MoO(C2H4)F3* fragmentation step giving MoOF3* + C2H4* on an Mo(110) slab
functional: rev-vdW-DF2
TS Mo···C distance (bond cleavage): 2.54 Å
transition-state imaginary-mode wavenumber with immobile slab atoms, sign dropped: 60 cm^-1
net Bader charge of the adsorbate at the transition state: -2.26 e
zero-point energy correction to the forward activation energy: -0.03 eV